DFT results

α-cristobalite SiO2(101) surface with 4.9 Cl atoms per nm², Mo(CO)6 adsorbed, A = 1.63 nm² per cell by transition-state theory on ωB97M-V//r²SCAN+rVV10 (remark: not checked against measurements) -> log10 of the rate constant of molecular desorption in s⁻¹ (150 °C) 12.0, log10 of the rate constant of molecular desorption in s⁻¹ (250 °C) 12.9